First-principles data

[PBEsol] tetragonal Fe3O4 (ferroferric oxide) [#141], Co(Fe) (4-fold site), substituted fraction x = 1/12: substitution energy = 1.06 eV